Simulation summary

Experiment gives Co (fcc, Fm-3m) a work function of 5 eV. The (111) surface of Co (space group Fm-3m) (10.0 Å film) was studied in RPBE, where its work function φ equals 3.72 eV.